DFT results

When the gas-phase reaction CH4 → CH3 + H is calculated with ωB97M-V//PBE0-D3(BJ) in PySCF, the enthalpy change for the reaction at 298 K is 439.0 kJ/mol.
When the reaction O-[C8H11O2Si]* + Hf(NMe2)4 → O-Hf(NMe2)3* + [C8H11O2Si]NMe2* (Hf(NMe2)4 = tetrakis(dimethylamido)hafnium) at a full inhibitor layer of trimethoxy(phenyl)silane (bound by SiPh(OMe)3 + H* → SiC8H11O2* + CH4O; 2.5 per nm²) on amorphous HfO2 with 6.7 OH/nm² (10 Pa gas pressure, 1.19 nm² cell) is calculated with transition-state theory on HSE06-D3(BJ)//r2SCAN+rVV10 (remark: not checked against measurements; from a constrained structure, not a true saddle; one patch of a glass that a learned potential made; the final products' energy is unknown; with estimated vibrations), the log10 of the net turnover frequency in s⁻¹ at 150 °C, neglecting competing reactions is -54.9, the log10 of the net turnover frequency in s⁻¹ at 250 °C, neglecting competing reactions is -45.9 and the log10 of the net turnover frequency in s⁻¹ at 350 °C, neglecting competing reactions is -39.7.
We ran HSE06 on r2SCAN geometries on an H atom (neighbours Zn at 1.68 Å (which has 3 O), Zn at 1.70 Å (3 O); nearest O at 2.22 and 2.37 Å; H at 2.27 Å) at an O vacancy holding two H (charge +1; as two H on metals; the missing O was bonded to 1 In and 3 Zn; nearest metals Zn at 1.8 Å, Zn at 1.9 Å, Zn at 2.1 Å, In at 2.6 Å and Ga at 3.2 Å) in amorphous In-Ga-Zn oxide (In:Ga:Zn = 1:1:4) (remark: a learned potential made the glass; this form is never the stable one in HSE06) and found that its N_s↑ − N_s↓ in the atom's PAW sphere is 0.168 electrons.
We ran r2SCAN+rVV10 on the reaction SiCl2(g) + H* → SiHCl2* (insertion in a surface bond) at a surface C atom on H-covered (000-1) face of 4H-SiC (0.98 nm² surface cell) and found that its ZPE shift of the forward reaction barrier, from the adsorbed state is -0.09 eV, its ΔZPE of the transition state relative to the separated reactants is -0.10 eV, its zero-point correction to E_ads before reaction is -0.01 eV and its zero-point energy correction to the reaction energy from the separated reactants to the product is 0.01 eV.
When the gas-phase dissociative electron attachment e⁻ + CuCp(OH) → CuCp + OH⁻ is calculated with ωB97M-V//ωB97X-D3(BJ) (remark: not checked against measurements; the double hybrid and the other functionals disagree), the thermodynamic threshold (T = 0 K) is 1.12 eV.
We ran r2SCAN+rVV10 on a C atom (in C10H9Ru; bonded to H, 2 C and Ru; one of 9 alike) of reacted RuCp2 (split into C10H9Ru (on Co) and H (on Co)) on bare Co(0001) slab (areal coverage of 1.19 per square nanometer) (remark: other products may be lower) and found that its bond distance R(C–H) is 1.08 Å, its shortest C–C bond is 1.42 Å, its largest bonded C–C distance is 1.43 Å, its bond distance R(C–Ru) is 2.20 Å and its vertical position with respect to the top non-H surface atom prior to adsorption is 4.3 Å.
We ran HSE06 on r2SCAN geometries on 4H-SiC (P63mc) with As on 6.25% of the Si sites (3.0×10²¹ cm⁻³) (periodic array of neutral dopants, site beside 4 C (quasi-cubic), at the undoped r2SCAN lattice, site symmetry 3m, no spin-orbit coupling) (remark: this method missed its lab check; another form is close in energy, and other methods may prefer it) and found that its conduction-electron optical mass m_opt is 0.494 m_0 and its plasma energy E_p without background dielectric screening is 2.91 eV.
We ran r²SCAN on Ag solute at the Σ5 (210)[001] STGB in bcc Mo (substituted for Mo, areal solute concentration 1.13 atoms/nm²) and found that its minimum Ag-Mo distance is 2.87 Å, its Bader partial charge on the Ag solute is -0.51 e and its dilation normal to the GB plane relative to the clean GB is 0.02 Å.
When the reaction Al-O + H2O → Al-OH + H-O of one molecule with one Al-O bond in Zr2Al2O7 with an amorphous structure (at one 2.08 Å bond picked as typical, with the attacked Al bonded to 5 O, and the leaving O to 2 Al and 2 Zr at angles of 91°, 94° and 109° to the bond, in the product) is calculated with r2SCAN+rVV10 (remark: a learned potential made the glass; other bonds change too), the partial charge of the attacked aluminum from Bader analysis is 2.49 e, the Bader effective charge of the departing O atom is -1.40 e, the AIM charge on the oxygen atom from the reactant molecule is -1.47 e and the transferred-H Bader charge is 0.60 e.
When gaseous Hf(NEtMe) (name: (ethylmethylamido)hafnium) is calculated with ωB97X-D3(BJ), the zero-point energy correction is 2.996 eV.
We ran transition-state theory on optB88-vdW//r2SCAN+rVV10 (no better than guessing on published processes) on the initial uptake of tetrakis(ethylmethylamido)hafnium with no inhibitor on Cu2O(100) (native Cu oxide model, 5.6 bridging OH/nm²) vs. a-SiO2 (4.1 OH/nm²) (precursor supplied at 10 Pa) (remark: r2SCAN+rVV10 missed its lab check on sticking probabilities; first steps on ideal surfaces, not a film's selectivity; one patch of a glass that a learned potential made; the slab has a lower form; this approach missed its lab check on selectivity; uptake on SiO2 may be too high; uptake on oxidised Cu may be too high) and found that its log₁₀ of the uptake selectivity ratio, oxidized Cu over SiO2, at 150 °C is 0.0, its log₁₀ of the uptake selectivity ratio, oxidized Cu over SiO2, at 250 °C is 0.0 and its log₁₀ of the uptake selectivity ratio, oxidized Cu over SiO2, at 350 °C is 0.0.
We ran optB88-vdW//rev-vdW-DF2 on the reaction CH2CHCO* + O* → CH2CCO* + OH* on Rh(111) (remark: not checked against measurements) and found that its energy change of the surface reaction, each species adsorbed on its own is 0.53 eV.